Computed values

With r2SCAN, we obtain for the (10-2) surface of delta-Y2S3 (P21/m) a valence band maximum below the vacuum level of 6.61 eV.
With r2SCAN+rVV10, we obtain for the orthorhombic LuAsSe (1 0 0) surface (Pnma) a valence band maximum below the vacuum level of 5.86 eV.
Calculations on the (201) surface of CaZn2F6 (Pnma) with r2SCAN yield a valence band maximum below the vacuum level of 7.37 eV.
With r2SCAN, we obtain for the tetragonal Gd2O2Te (0 0 1) surface (I4/mmm) a valence band maximum below the vacuum level of 6.18 eV.
With r2SCAN, we obtain for the monoclinic Sr3MgSi2O8 (3 1 0) surface (C2/c) a valence band maximum below the vacuum level of 6.00 eV.
Calculations on the orthorhombic Sr2CdAs2 (1 3 0) surface (Cmc21) with r2SCAN yield a valence band maximum below the vacuum level of 3.46 eV.
With r2SCAN+rVV10, we obtain for the monoclinic Li2Sn2S3 (1 1 -1) surface (C2/c) a valence band maximum below the vacuum level of 4.41 eV.
Calculations on the orthorhombic ZrSe5 (0 1 0) surface (Cmcm) with rev-vdW-DF2 yield a valence band maximum below the vacuum level of 5.38 eV.